Calculated properties

F diffusion along the Σ7 (321)[-111] symmetric tilt grain boundary in bcc Mo
functional: r²SCAN
remark: this method missed its lab check
migration barrier of the interstitial F (along [-111]): 0.46 eV
migration barrier of the interstitial F (along [1-45]): 2.57 eV